| crystal | symmetry | case | theory | work function [eV] |
|---|---|---|---|---|
| Ca2Pd6As3 | P-62m, #189 | (10-10) surface, thickness t = 18.9 Å | MGGAC | 3.85 |
| CaLa4N4 | I4/m, #87 | (1 0 1) surface, thickness t = 8.9 Å | v2-sregTM | 2.54 |